compound & space group & case & method & remark & density of states within about 0.4 eV of the Fermi level [states/eV per atom] \\
\hline
Hf5Ge3 & P63/mcm & Ti substituting for Hf (8-fold site), 10% Ti & MS0 & - & 0.484 \\
tetragonal Pt8Ti & I4/mmm & Li_Pt center (next to 11 Pt and 1 Ti), 6.25% Li & rev-vdW-DF2 & - & 0.743 \\
La3Co2Ge4 & C2/m & - & HISS & - & 0.309 \\
tetragonal MgRhZn & I4mm & Sn_Zn center, 1 in 9 & HSE06 hybrid DFT & - & 0.220 \\
TiPt2S5Se & P3m1 & In substituting for Pt (site 2 of 2), 25% In & rVV10 & - & 0.349 \\
monoclinic Mo11Ti & C2/m & Hf_Mo center (site 4 of 5), 1 in 33 & r2SCAN meta-GGA & - & 0.538 \\
T′-phase CuLa2O4 & - & - & rev-vdW-DF2+U & doubtful: the average over energy may be far from the value at the Fermi level itself, and can even change the other way & 0.366 \\
CaCu4P2 & R-3m & O substituting for P, 1 in 8 & DFT-LDA & - & 0.205 \\